Calculated properties

When the Sc-Rh-Bi compound Sc6RhBi2 (space group #189) is calculated with DFT (r2SCAN), the density of states at the Fermi energy including spin-orbit interaction is 0.60 per eV per atom.

We ran r²SCAN+rVV10 on Zr3Te4S2 (space group #156) and found that its density of states at the Fermi level is 0.12 per eV per atom.

When the Pd-Pt-In compound Pd4PtIn (space group #65) is calculated with DFT (r2SCAN), the shortest Pd–Pd bond length is 2.75 angstrom, the Pd–In nearest-neighbor distance is 2.78 angstrom and the Pd–Pt nearest-neighbor distance is 2.79 angstrom.

We ran r²SCAN + SOC on MgMn2(BO3)2 (space group #146) and found that its magnetocrystalline anisotropy constant is -0.23 MJ/m³ and its MAE is -0.078 meV per magnetic atom.